{"compound": "4H-SiC", "space_group": "P63mc", "system": "interstitial O, 4H polytype, charge -2, no free-carrier scattering, 1e20 defects/cm³", "method": "r2SCAN + T-matrix and Boltzmann transport", "remark": "this method missed its lab check on dopants that give free carriers; the defect's scattering is probably a little low", "avg. phonon-defect scattering rate (ΔIFC only, f = 2 THz) [ns⁻¹]": 0.19, "avg. phonon-defect scattering rate (ΔIFC only, f = 3 THz) [ns⁻¹]": 0.92, "avg. phonon-defect scattering rate (ΔIFC only, f = 4 THz) [ns⁻¹]": 2.8, "avg. phonon-defect scattering rate (ΔIFC only, f = 6 THz) [ns⁻¹]": 13, "avg. phonon-defect scattering rate (ΔIFC only, f = 8 THz) [ns⁻¹]": 47, "avg. phonon-defect scattering rate (ΔIFC only, f = 12 THz) [ns⁻¹]": 55}